Computed values

Crystal & System & Functional & Orientation-averaged electron mobility at 300 K [cm²/Vs] & Mean electron mobility in the plane of strain at 300 K [cm²/Vs] & Electron mobility perpendicular to the strained plane at 300 K [cm²/Vs] \\
\hline
MoSi2-type OsAl2 & (110) biaxial strain, ε = +1% & PBEsol on HSE06 bands + SOC & 95.90 & 99.46 & 88.78 \\